[AM05] Cd3Pd3Sb2 [Pm] (remark: doubtful: it includes the strain energy of another functional's geometry): E_f = -0.26 eV atom⁻¹
[r²SCAN] WTa [Cmmm]: E_f = -0.06 eV atom⁻¹
[MACE-MPA-0 (machine-learned potential)] Ru2LaCaO6 [Fm-3m]: E_f = -1.96 eV atom⁻¹
[PET-OMat-S (machine-learned potential)] ordered Sn0.5Ge0.5Se0.75Te0.25 [Pmmm]: E_f = -0.24 eV atom⁻¹